Y,P co-doped antipolar orthorhombic Pbca Hf0.5Zr0.5O2 with 6.25% Y and 6.25% P on the cation sites (fully relaxed, single Hf14Zr14Y2P2O64 SQS) was studied in r2SCAN+rVV10, where its effective coordination number of P equals 4.0, its mean bond length of P equals 1.564 Å, its effective coordination number of O equals 3.0 and its mean bond length of O equals 2.061 Å.
Within PW6B95-D3(BJ)//ωB97X-D3(BJ), an intermediate of the gas-phase oxidative addition Rh(EtCp) + PH3 → RhH(EtCp)(PH2) (triplet spin state, new bonds formed and old bonds not yet broken) (remark: not checked against measurements) is found to have an enthalpy at 298 K relative to the separated reactants of -113.4 kJ/mol.
Within r2SCAN, interstitial O near the interface of amorphous HfO2 on amorphous InGaZn4O7 (5.1 Å into the amorphous InGaZn4O7 from interface 2, bonded to 2 Ga + 2 Zn at charge 0, bonded to 2 Ga + 2 Zn at charge -2, Fermi level at the VBM of amorphous InGaZn4O7, against O2 molecules) (remark: one site in one model; the defect moves or rebonds away from this site; not checked against measurements) is found to have a formation energy (charge 0) of 0.65 eV, a formation energy (charge -1) of 1.51 eV and a formation energy (charge -2) of 2.11 eV.
Within HSE06 on r2SCAN geometries, an O atom (bonded to 4 In; 3.54 Å from the defect) at interstitial H (charge -1; as a hydroxyl; nearest metals In at 2.5 Å, In at 2.6 Å, In at 2.6 Å, Ga at 2.7 Å and Zn at 3.0 Å) in amorphous InGaZnO_x (In/Ga/Zn molar ratio 5/1/3) (remark: such values missed their lab check; a learned potential made the glass; it may ionize in a larger cell; metals trap two of the electrons, and in HSE06 such forms are almost never as stable as charge +1) is found to have a quadrupole coupling C_Q of ¹⁷O of 3.39 MHz.
a shorted capacitor of polar (Pca21) Hf0.5Zr0.5O2 (001) between Mo(110) electrodes (8 cation planes thick, ordered alloy, bcc Mo strained to fit the film, single domain, polarization counted from cubic fluorite, with Ge in place of all the outermost cations at its top interface, at the bottom electrode) was studied in RPBE on r2SCAN+rVV10 geometries (remark: the same calculation in r2SCAN+rVV10 missed its lab check; an interface reacted; includes any change in the interface's bonding), where its change in the electron barrier on polarization switching (pointing away from the electrode minus toward it) equals 0.04 eV.
Within optB86b-vdW on r2SCAN geometries, Ti solute in RhAl (space group Pm-3m) (element-rich limits at μi = μi(pure element) or where a vacancy formation energy reaches zero, other compounds neglected) (remark: the same calculation in r2SCAN missed its lab check; this route is in doubt) is found to have an equilibrium activation energy of diffusion by Rh vacancies, from its most stable site (Rh-rich) of 8.75 eV and an equilibrium activation energy of diffusion by Rh vacancies, from its most stable site (Al-rich) of 3.55 eV.
Within rev-vdW-DF2, an ordered monolayer of the thiol C11H24OS (R-SH → RS* + ½ H2, R = 11-hydroxyundecyl) on adsorbate-free Au(111) surface (molecular coverage 5.49 nm⁻², 2 per periodic cell) (remark: this kind of calculation missed its lab check; without the metal adatoms that real thiolates bind; such changes were mostly too negative; without the herringbone reconstruction) is found to have a change in work function on coating of -0.90 eV.
A tin–vacancy defect pair (Sn_Ga–V_Ga) in zincblende GaAs (space group F-43m) (charge-state-specific ground-state geometry) was studied in HSE06 (remark: it may have changed its form), where its transition level above the valence band top at -2% biaxial strain in the (001) plane in the most favourable orientation (-1/-2) equals 0.465 eV.
Within r2SCAN, an O atom (bonded to 2 In, 1 Ga and 1 Zn; 3.59 Å from the defect) at interstitial H (charge -1; as a hydroxyl; nearest metals Zn at 2.4 Å, Ga at 2.5 Å, In at 2.6 Å, Zn at 2.7 Å and Zn at 2.7 Å) in amorphous InGaZnO_x (In/Ga/Zn molar ratio 1/4/1) (remark: such values missed their lab check; a learned potential made the glass; it may ionize in a larger cell; metals trap two of the electrons, and in HSE06 such forms are almost never as stable as charge +1) is found to have a quadrupole coupling C_Q of ¹⁷O of 2.68 MHz and a field-gradient asymmetry η of 0.67.
A Ga atom (in C2H6GaO; bonded to O and C, and to 2 O of the surface) of the adsorbed product of the step O-GaEt2* + H2O → O-GaEt(OH)* + C2H6 (earlier: GaEt3 binds at O-H and loses Et as C2H6) on amorphous InGaZnO4 with 6.9 OH per nm² (coverage 0.86 per nm²) was studied in r2SCAN+rVV10 (remark: one small patch, and a learned potential made the glass; the surface is metastable, as it has a lower form; the product may have lower forms), where its bond length Ga-O equals 1.93 Å, its bond length Ga-C equals 1.95 Å, its shortest bond length Ga-O (to the surface) equals 1.87 Å, its longest bond length Ga-O (to the surface) equals 1.93 Å and its height above the adsorbate-free surface's top heavy atom equals 0.7 Å.
A C atom (in C2H6Ga; bonded to 3 H and Ga; one of 2 alike) of reacted GaMe3 (split into C2H6ClGa (with Cl from the slab, with no bond to the surface) and CH3 (on Si)) on α-cristobalite-type SiO2(101) with a surface chlorine concentration of 4.9 × 10¹⁸ atoms m⁻² (θ = 0.61 nm⁻²) was studied in PBEsol ΔSCF on r2SCAN+rVV10 geometries (remark: its lab check passed, but had no case like this; other products may be lower), where its core-level C 1s binding energy (from the vacuum level of the adsorbate-free surface, calibrated to one measured line) equals 289.56 eV.
Within RPBE on rescaled r2SCAN geometries, a free-standing (010) slab, 1.24 nm thick, of TiSi2 (space group Fddd) (a < b < c, 18 atomic layers thick, both surfaces Si-terminated and cut 0.72 Å above the next Ti layer, ordered F adlayer of 4.9 atoms/nm² on the top surface) is found to have a density of states at the Fermi level (per atom of the conductor) of 0.446 states/(eV atom).
Within PBEsol, grain-boundary diffusion of P along the (11-23)[1-100] symmetric tilt boundary of hcp Ru (remark: the same calculation in r2SCAN missed its lab check) is found to have an activation energy including any defect formation (along [1-100]) of 1.12 eV, an activation energy including any defect formation (along [11-2-2]) of 2.09 eV, an activation energy in the easiest direction minus the bulk's of -2.84 eV and an activation energy in the easiest direction minus the bulk's, plus the segregation energy of -4.53 eV.
Within r2SCAN, a carbon–tellurium defect pair (C_Si–Te_Si) in diamond cubic Si (space group Fd-3m) (total spin moment of 1 μB in the +1 charge state and 0 μB in the 0 charge state) (remark: from an extrapolated curve; such barriers missed their lab check, and real ones can be far lower) is found to have a classical capture barrier from the configuration-coordinate curves (electron capture at charge +1) of 0.61 eV.
Within BEEF-vdW on rev-vdW-DF2 geometries, an ordered monolayer of the carboxylic acid C12H22O2 (R-COOH → RCOO* + ½ H2, R = undec-10-enyl) on adsorbate-free Rh(111) surface (molecular coverage 5.36 nm⁻², 1 per periodic cell) (remark: not checked against measurements) is found to have a reaction energy per molecule (from the uncoated surface and the gas, negative if favourable) of -1.25 eV and a work function of the uncoated surface of 5.36 eV.
Within ωB97M-V/SMD//B3LYP-D4, the conversion of NH3 + Hf(OH)3(OHf(OH)3) to Hf(OH)3(NH2) + Hf(OH)4 in water (in pure water, 1 M undissociated molecules, continuum solvation only) (remark: checked against only a few measurements) is found to have a Gibbs energy of reaction at 25 °C of 75.7 kJ/mol and an electronic energy of reaction of 99.4 kJ/mol.
An yttrium dopant on a silicon site in zincblende Si0.5Ge0.5 (an ordered alloy, charge 0, spin 1/2, about Cs symmetry, nucleus: Si with 4 Ge at 2.38 to 2.41 Å, 5.28 Å from the atom with the most spin, mean of 2 alike) was studied in r2SCAN on HSE06 geometries (remark: sensitive to the k-mesh; the isotropic part lacks core polarization), where its isotropic ²⁹Si hyperfine coupling a equals -6.11 MHz and its axial ²⁹Si hyperfine coupling b (A∥ = a + 2b) equals -0.64 MHz.
The band of the rock of CH3 bonded to Ga (the 3rd highest in wavenumber of 3 such; one mode per cell) at the reacting site after the step GaMe3 → GaMe2* + Me* on bare iridium (111) substrate (A_cell = 1.0 nm²) was studied in rev-vdW-DF2 (remark: not checked against measurements; the product may have lower forms), where its infrared intensity (per cell, field normal to the surface) equals 0.0 km/mol.
the aqueous conversion of [Sc(C4H3O6)(H2O)4] (distorted capped trigonal prismatic, singlet, ligand bound by 1 alcohol O and 2 carboxyl O, protonated at alcohol O) to [Sc(C4H4O6)(OH)(H2O)2] (octahedral, singlet, ligand bound by 1 alcohol OH and 2 carboxyl O, protonated at alcohol O and coordinated alcohol O) (balanced by liquid water; ligand, in any protonation state: L-tartrate) was studied in ωB97M-V/SMD//B3LYP-D4 with no outer waters (remark: not checked against measurements), where its standard Gibbs energy change at 25 °C equals 1.7 kJ/mol.
the N dopant at the O site of amorphous Ga-Zn-O with cation ratio Ga:Zn = 1:1 (at the oxygen site bound to gallium at 1.85 and 1.89 Å and to zinc at 2.12 and 2.25 Å prior to defect formation) was studied in DD-PBE0 (remark: a learned potential made the glass; not checked against measurements, and a related check on crystals missed; a single hole may be bound too weakly; one site in one model), where its effective correlation energy U equals 0.54 eV.
Within DD-PBE0 on HSE06 geometries, a lithium–sulfur defect pair (Li_Al–S_N) in wurtzite AlN (space group P63mc) (charge 0, spin 1/2, about Cs symmetry, nucleus: Al with 4 N at 1.87 to 1.90 Å, 1.9 Å from the atom with the most spin, mean of 2 alike) is found to have a quadrupole coupling eQVzz/h of ²⁷Al of 5.51 MHz and a net spin on the atom (in its Voronoi cell) of -0.002 electrons.
interstitial O in amorphous In-Ga-Zn oxide (In:Ga:Zn = 10:1:1) (mean over sites) was studied in HISS (remark: a learned potential made the glass; not checked against measurements; it may sooner change its charge at most sites; a lower hop is often missed), where its lowest single-hop barrier (charge -2, the spare oxide ion moves on) equals 0.94 eV and its lowest single-hop barrier (charge 0, the O-O bond passes to another pair of O) equals 1.84 eV.
Al2O3/Si(001) interface with a nearby oxygen vacancy (2.8 Å into the amorphous Al2O3 from interface 1, the upper (001) face of Si against Al2O3, total charge 0, reaction: the O vacancy + H2 → 2 H on its cations) was studied in HSE06 (remark: one path at one site in one model; not checked against measurements), where its energy of the initial state relative to the neutral site alone and H2 in the gas equals 0.34 eV, its energy of the transition state relative to the neutral site alone and H2 in the gas equals 1.12 eV and its energy of the final state relative to the neutral site alone and H2 in the gas equals -0.76 eV.
Within r2SCAN, an O atom (bonded to 4 In; 3.65 Å from the defect) at an O vacancy (charge 0; the missing O was bonded to 3 In; nearest metals In at 1.9 Å, In at 2.0 Å, In at 2.3 Å, In at 2.5 Å and In at 3.4 Å) in amorphous In2O3 (remark: such values missed their lab check; a learned potential made the glass; it may ionize in a larger cell; includes a lasting rearrangement of the glass; the sign means little, as η is near 1) is found to have a quadrupole coupling C_Q of ¹⁷O of 1.87 MHz and a field-gradient asymmetry η of 0.92.